Calculated properties

| Crystal | Symmetry | Case | Functional | Remark | ²⁷Al Fermi contact coupling A_iso [MHz] | ²⁷Al anisotropic hyperfine constant b (A∥ = a + 2b) [MHz] |
|---|---|---|---|---|---|---|
| wurtzite AlN | #186 | (Zn_Al–Y_Al) defect complex, charge +1, spin 1, about C1 symmetry, nucleus: Al with 4 N at 1.87 to 1.91 Å, 4.34 Å from the atom with the most spin | HSE06 hybrid DFT | the isotropic part lacks core polarization | -12.3 | 0.58 |